First-principles data

Crystal & System & Theory & Remark & Isotropic ¹⁸¹Ta hyperfine coupling a [MHz] \\
\hline
m-hafnium dioxide & lutetium-tantalum pair (Lu$_\text{Hf}$–Ta$_\text{Hf}$), charge -1, spin 1/2, about C1 symmetry, nucleus: Ta with 7 O at 2.00 to 2.24 Å, part of the defect and with the most spin & HSE06 & transition-metal guests' couplings missed their lab check; much of the isotropic part may be the PAW potential's error; the PAW potential made test molecules' isotropic parts too large; the orbital term is left out, and may be large; the isotropic part lacks core polarization; in a test radical the isotropic part was over 25% off the all-electron value & -463 \\